Simulation summary

| Formula | Space group | System | Functional | Remark | Result | expt. |
|---|---|---|---|---|---|---|
| B2 ZrCo | Pm-3m | - | r2SCAN | - | density ρ 7.54 g cm⁻³; ΔE vs. competing phases -128 meV per atom; cohesive energy per atom 5.53 eV atom⁻¹; electronic density of states at the Fermi level N(E_F) 0.52 per eV per atom | density = 7.7 g/cm³ |
| tetragonal W5Cu2Al13 | I4/m | - | r2SCAN | - | density ρ 8.03 g cm⁻³; ΔE vs. competing phases -7 meV per atom; cohesive energy per atom 4.92 eV atom⁻¹; electronic density of states at the Fermi level N(E_F) 0.21 per eV per atom | - |
| AgNb3Ru3Te8 | R3 | - | PBEsol | - | density ρ 8.02 g cm⁻³; ΔE vs. competing phases 123 meV per atom; electronic density of states at the Fermi level N(E_F) 0.63 per eV per atom | - |
| ZrAgIn | F-43m | - | r2SCAN | - | modulus of elasticity in shear 45.9 GPa; modulus of elasticity 120 GPa | - |
| MnPtO4 | P21212 | double counting: following, bands: pbesol, kelvin: 600, wavelength: 633 | PBEsol+DMFT at 600 K with no U on the anions | - | PM-state gap in the DMFT optical-response calculation 0.6 eV; R(633 nm) from DMFT 33 %; DMFT-calculated linear absorption coefficient for 633 nm light 19.0 per μm; photon energy at α = 5 × 10⁴ cm⁻¹ for an insulator in DMFT 1.1 eV; solar absorptance α_s of the 200 nm insulating film (DMFT) 83 % | - |
| Na2Sn2Br3Cl3 | R3 | - | r2SCAN+rVV10 | without LO-TO splitting | highest-frequency Γ mode without LO–TO splitting 220 cm^-1 | - |
| α-V3S | - | - | r2SCAN | - | K_0 213 GPa | - |
| PbBiAsS | R3m | - | HSE06 with spin-orbit coupling | - | bandgap calculated using HSE06 with SOC 0.00 eV | - |
| monoclinic MnVO3 | Cc | - | r2SCAN+U | - | calculated band gap 0.63 eV | - |
| hexagonal PbLaY3Ge3O13 | P6_3 | - | r2SCAN | with spin-orbit coupling | ΔE vs. competing phases 33 meV per atom | - |
| tetragonal CoTiN2 | I-42d | - | Meep, on r2SCAN with the gap of HSE06 | - | polarization extinction ratio (PER) of the wire grid at 248 nm 24.4 dB; wire-grid polarizer transmittance at 248 nm 46 % | - |
| chalcopyrite cadmium tin diarsenide | I-42d | - | HSE06+D3 | - | E_form -0.13 eV atom⁻¹ | formation enthalpy = -60.7 kJ/mol |